DFT results

compound & space group & case & theory & remark & defect formation energy [eV] \\
\hline
TaZrHfSi6 & #3 & neutral Zr vacancy, 36-atom simulation cell, with respect to the elemental phases & r²SCAN & - & 4.6 \\
GaZn3Sr & #107 & neutral Zn vacancy (5-fold site), 25-atom simulation cell, with respect to the elemental phases & PET-OMat-S (machine-learned potential) & - & 0.9 \\
GaInTe3 & #1 & neutral Te vacancy (next to 2 Ga and 1 In), 30-atom simulation cell, with respect to the elemental phases & r²SCAN & - & 2.4 \\
CaPdNi2 & R-3m & neutral Pd vacancy (6-fold site), 36-atom cell, from the pure elements & HSE & doubtful: it includes the strain energy of another functional's geometry & 2.2 \\
AuPd9Mg2 & #123 & neutral Au antisite on the Mg site, 24-atom simulation cell, with respect to the elemental phases & r²SCAN & - & 1.5 \\
Ga9Co2Ba & #191 & neutral Ga vacancy (2-fold site), 24-atom simulation cell, with respect to the elemental phases & HSE & doubtful: it includes the strain energy of another functional's geometry & 2.1 \\
Nb3Ta5C4 & #8 & neutral Nb vacancy (site 1 of 3), 36-atom simulation cell, with respect to the elemental phases & MS-PBEl & doubtful: it includes the strain energy of another functional's geometry & 5.0 \\
Zr3Mn2Au & P4/mmm & neutral Mn-on-Zr antisite (13-fold site), 24-atom cell, from the pure elements & AM05 & doubtful: it includes the strain energy of another functional's geometry & 3.4 \\